Calculated properties

HISS gives BiCuSn in R-3m (pressure: 1.5 GPa) a V/N of 23.9 Å³ per atom.

HSE06 gives ordered Sr0.5Ca0.5AgAs0.5P0.5 in P-3m1 (+1.5% (0001) biaxial strain) a V/N of 23.4 Å³ per atom.

HSE06 predicts that Cd2PbSe4Zn in Cm has a total energy minus that of the Pm configuration in which 62% of pairs are unlike of -10.16 meV/atom.

r2SCAN predicts that CuRu2Ti3 in P4/mmm ([001] axis strained uniaxially by +0.8%) has a density of states within about 0.2 eV of the Fermi energy of 0.664 states/eV per atom, a strain-induced change in total energy of 0.364 meV/atom and a tension-positive uniaxial stress of 1.376 GPa.